Simulation summary

[HSE06] monoclinic HfO2 (P21/c), N on O's site next to a vacancy of O, on the O site with 3 Hf neighbours at a mean 2.08 Å and the O site with 3 Hf neighbours at a mean 2.08 Å, net spin 0 μB at charge +3 and 1 μB at charge +2, in a metastable form at charge +3 (remark: a lower electronic state was found; one charge is never the lowest (negative U); such energies were too low in their lab check): classical (Franck-Condon) emission energy for radiative electron capture at charge +3 = 0.75 eV